Fe2MnC (P21/c, #14) / DFT-r2SCAN (remark: doubtful: it includes the strain energy of another functional's geometry) / mixing energy relative to Mn3C and Fe3C in the Pnma structure: 60.24 meV/atom